DFT results

Q: What does r2SCAN+rVV10 give for tetragonal AgCmSe2 [P-421m]?
A: The net magnetic moment is 0.00 μB per formula unit.